reaction NiCp2(g) + 25 O3(g) → Ni(s) + 10 CO2(g) + 25 O2(g) + 5 H2O(g) by CCSD(T) with measured sublimation enthalpies -> ΔH_r at 298 K -94.98 eV